Calculated properties

RPBE//rev-vdW-DF2 gives the elementary step ZrCl₄(ads) + AlCl₃(ads) → AlCl₄(ads) + ZrCl₃(ads) on Al-terminated D0_23 ZrAl₃(110) (remark: a much lower path may exist; further bonds break past the saddle) a ΔE‡ from the separately adsorbed reactants of 2.19 eV.

r2SCAN+rVV10//rev-vdW-DF2 predicts that the reaction Ir(Me-amd)(CO)2* + O* → Ir(CO)2* + CH3NC(CH3)(O)NCH3* on Ir(111) precovered with 7.4 O per nm² (1.61 nm² cell, Me-amd: N,N'-dimethylacetamidinate) (remark: the same calculation in rev-vdW-DF2 missed its lab check on clean surfaces' barriers; the barrier may be too high, as the path starts above the reactants' lowest state; a lower path may have been missed; only an estimate, as no saddle converged) has a ΔE‡ from the separately adsorbed reactants of 2.33 eV.

rev-vdW-DF2 predicts that the reaction Ru(EtCp)2* + H* → Ru(EtCp)* + EtCpH* on Ru(10-15) precovered with 11.8 H per nm² (1.69 nm² cell, EtCpH: 1-ethylcyclopentadiene) (remark: this method missed its lab check on clean surfaces' barriers; an adsorbate's ring lies on the surface, and has nearly left its metal; an adsorbed state may be short-lived; the barrier may be too low, as DFT didn't follow the whole path; DFT didn't follow the whole path) has a ΔE‡ from the separately adsorbed reactants of 1.08 eV.

RPBE//rev-vdW-DF2 gives the reaction Si3H8* + Br* → SiH3SiH2SiH2* + HBr* on Si-terminated hexagonal MoSi2(10-11) (remark: the surface itself rearranges) a ΔE‡ from the separately adsorbed reactants of 1.88 eV.

RPBE//rev-vdW-DF2 gives the reaction Ta(N(CH3)2)5(NH2)* + H* → Ta(N(CH3)2)4(NH2)* + HN(CH3)2* on N-terminated ε-TaN(10-11) (remark: only an estimate, as no saddle converged) a ΔE‡ from the separately adsorbed reactants of 0.14 eV.

r2SCAN+rVV10//rev-vdW-DF2 gives the reaction Rh(CH2CHCHCH2)(Cp)* + O* → Rh(CH2CHCHCH2)* + cyclo[CH(O)CHCHCHCH]* on Rh(100) (remark: the same calculation in rev-vdW-DF2 missed its lab check; an adsorbate's ring lies on the surface, and has nearly left its metal; only an estimate, as no saddle converged) a ΔE‡ from the separately adsorbed reactants of 1.79 eV.

rev-vdW-DF2 gives the reaction Al(CH3)2* + NiCl2* → Al(CH3)2Cl* + NiCl* on Ni(111) (remark: this method missed its lab check; only an estimate, as no saddle converged) a ΔE‡ from the separately adsorbed reactants of 0.39 eV.

optB88-vdW//rev-vdW-DF2 gives H₂* + Br* → HBr* + H* on Mo(321) predosed to 7.2 Br per nm² (1.11 nm² cell) (remark: the same calculation in rev-vdW-DF2 missed its lab check on clean surfaces' barriers; the barrier may be too high, as the path starts above the reactants' lowest state; the layer rearranges into a higher form than its reference, and a lower one may exist; only an estimate, as no saddle converged) a ΔE‡ from the separately adsorbed reactants of 2.66 eV and a reverse reaction barrier with respect to separately adsorbed products of 1.83 eV.

rev-vdW-DF2 gives NH₂* + O* → NH* + OH* on Al/Cu-terminated θ-CuAl₂(101) (remark: this method missed its lab check) a ΔE‡ from the separately adsorbed reactants of 1.34 eV.

optB88-vdW//rev-vdW-DF2 gives SiCH₃* + H* → CH₄* + Si* on an Si-terminated Mo₅Si₃(110) slab (remark: the same calculation in rev-vdW-DF2 missed its lab check; a lower path, on which other bonds change too, may exist) a ΔE‡ from the separately adsorbed reactants of 2.70 eV.

r2SCAN+rVV10//rev-vdW-DF2 predicts that the surface reaction NH* + O* → OH* + N* on the Pt(111) surface (remark: the same calculation in rev-vdW-DF2 missed its lab check) has a ΔE‡ from the separately adsorbed reactants of 1.74 eV.

rev-vdW-DF2 predicts that the reaction Ni(EtCp)2* + H* → Ni(EtCp)* + EtCpH* on Al-terminated NiAl(100) (EtCpH: 1-ethylcyclopentadiene) (remark: this method missed its lab check; the path may rise further; only an estimate, as no saddle converged) has a ΔE‡ from the separately adsorbed reactants of 1.25 eV.

r2SCAN+rVV10//rev-vdW-DF2 predicts that ZrBr₄* + H* → ZrBr₃* + HBr* on the Si-terminated (021) surface of ZrSi₂, indexed with axes c < a < b (remark: the same calculation in rev-vdW-DF2 missed its lab check; the path's real top is probably higher; only an estimate, as no saddle converged) has a ΔE‡ from the separately adsorbed reactants of 2.22 eV.

r2SCAN+rVV10//rev-vdW-DF2 predicts that the Al(C₂H₅)₃I* + Cu* → Al(C₂H₅)₂I* + Cu(C₂H₅)* step on Al/Cu-terminated η2-phase CuAl(001) in the b < c < a axis setting (remark: the same calculation in rev-vdW-DF2 missed its lab check; the path's real top is probably higher; only an estimate, as no saddle converged) has a ΔE‡ from the separately adsorbed reactants of 0.67 eV.

r2SCAN+rVV10//rev-vdW-DF2 predicts that the reaction Hf(NH)Br* + H* → Hf(NH)* + HBr* on Hf/N-terminated HfN(100) (remark: the same calculation in rev-vdW-DF2 missed its lab check; freeing the products takes more than this barrier; probably too high; only an estimate, as no saddle converged; a reactant or product has no intact minimum) has a ΔE‡ from the separately adsorbed reactants of 4.08 eV.

RPBE//rev-vdW-DF2 predicts that *Al(C₂H₅)₂ + *Ti(CH₃)Cl₃ → *Al(C₂H₅)₂Cl + *Ti(CH₃)Cl₂ on Al-terminated Al₃Ti(110) (remark: further bonds break past the saddle) has a ΔE‡ from the separately adsorbed reactants of 0.69 eV.

optB88-vdW//rev-vdW-DF2 predicts that the reaction Ti(CH3)2Cp2* + H* → Ti(CH3)Cp2* + CH4* on N/Ti-terminated TiN(100) (remark: the same calculation in rev-vdW-DF2 missed its lab check) has a ΔE‡ from the separately adsorbed reactants of 1.00 eV.

r2SCAN+rVV10//rev-vdW-DF2 gives the elementary step TiF₄(ads) + H(ads) → TiF₃(ads) + HF(ads) on C54-TiSi₂(111) (Si termination) precovered with 17.6 H nm⁻² (1.36 nm² cell) (remark: the same calculation in rev-vdW-DF2 missed its lab check on clean surfaces' barriers; the surface itself rearranges; the layer has a lower arrangement that the search missed; the barrier may be too high, as the path starts above the reactants' lowest state; the layer rearranges into a higher form than its reference, and a lower one may exist; the search may have missed a lower arrangement of the layer; may include a further rebuilding of the surface; a lower path, on which other bonds change too, may exist; the barrier may be too low, as DFT didn't follow the whole path) a ΔE‡ from the separately adsorbed reactants of 2.90 eV.

RPBE//rev-vdW-DF2 gives the reaction CuI* + Al* → AlI* + Cu* on Cu(111) (remark: the saddle is only one stage's, and another may be higher; a lower minimum lies just before the saddle; DFT didn't follow the whole path; the top lies below the separated reactants or products) a ΔE‡ from the separately adsorbed reactants of -0.42 eV.

r2SCAN+rVV10//rev-vdW-DF2 predicts that SiH₄* + I* → SiH₃* + HI* on Si-terminated TaSi₂(101̄2) with an I precoverage of 6.5 per nm² (1.53 nm² cell) (remark: the same calculation in rev-vdW-DF2 missed its lab check on clean surfaces' barriers; the surface itself rearranges; an adsorbed state may be short-lived; the barrier may be far too high, as the path may not begin at the reactant's lowest pose; the search may have missed a lower arrangement of the layer) has a ΔE‡ from the separately adsorbed reactants of 1.36 eV.